According to r²SCAN+rVV10 shifted to the HSE06 gap, monoclinic C15H10CdO6 [P2/c] has a refractive index at 589 nm for light polarized along c of 1.61, a refractive index for 589 nm light polarised parallel to the b-axis of 2.01 and a RI (589 nm, ⊥ bc plane) of 2.13.

At the r²SCAN+U shifted to the HSE06 gap level, tetragonal NiSr2F6 [P42/mnm] shows a RI at 589 nm (polarization ⊥ c) of 1.45 and a refractive index at 589 nm for light polarized along c of 1.47.

According to r²SCAN shifted to the HSE06 gap, orthorhombic Li4PoO4 [Cmcm] has a refractive index at 589 nm for light polarized along a of 2.16, a refractive index for 589 nm light polarised parallel to the b-axis of 2.02 and a refractive index at 589 nm for light polarized along c of 2.13.

According to r²SCAN+U shifted to the HSE06 gap, rhombohedral NiMn2Ti3P6O24 [R3] has a RI at 589 nm (polarization ⊥ c) of 1.85 and a refractive index at 589 nm for light polarized along c of 1.88.

According to r²SCAN+U shifted to the HSE06 gap, Sr2NiPaO6 [C2/m] has a RI (589 nm, ⊥ bc plane) of 2.14, a refractive index for 589 nm light polarised parallel to the b-axis of 2.63 and a refractive index at 589 nm for light polarized along c of 2.68.

According to r²SCAN+rVV10 shifted to the HSE06 gap, orthorhombic UAuKTe3 [Cmcm] has a refractive index at 589 nm for light polarized along a of 3.50, a refractive index for 589 nm light polarised parallel to the b-axis of 3.08 and a refractive index at 589 nm for light polarized along c of 3.68.

According to r²SCAN+U shifted to the HSE06 gap, monoclinic CrFeY2O6 [P21/c] has an index of refraction at 589 nm almost perpendicular to the ab-plane of 2.19, a n (λ = 589 nm, E at 3° to a) of 2.23 and a refractive index for 589 nm light polarised parallel to the b-axis of 2.25.

According to r²SCAN+rVV10 shifted to the HSE06 gap, tetragonal TbSmO2Br2 [P4mm] has a RI at 589 nm (polarization ⊥ c) of 2.08 and a refractive index at 589 nm for light polarized along c of 1.99.

According to r²SCAN+rVV10 shifted to the HSE06 gap, C7H3N2O6Rb [C2/c] has a n (λ = 589 nm, E at 29° to a) of 1.47, a refractive index for 589 nm light polarised parallel to the b-axis of 1.94 and a 589 nm refractive index for polarization 19° off the c-axis of 1.95.

At the r²SCAN+rVV10 shifted to the HSE06 gap level, monoclinic NaHBrCl [Cm] shows a refractive index n for 589 nm light polarised nearly normal to the b–c plane of 1.59, a refractive index for 589 nm light polarised parallel to the b-axis of 1.59 and a 589 nm refractive index for polarization 3° off the c-axis of 1.90.

According to r²SCAN shifted to the HSE06 gap, monoclinic PbLiSbS3 [P21/m] has a 589 nm refractive index for polarization 33° off the c-axis of 3.44, a n (λ = 589 nm, E at 21° to a) of 4.02 and a refractive index for 589 nm light polarised parallel to the b-axis of 4.66.

According to r²SCAN+rVV10 shifted to the HSE06 gap, trigonal BiSF [P3m1] has a RI at 589 nm (polarization ⊥ c) of 3.09 and a refractive index at 589 nm for light polarized along c of 3.02.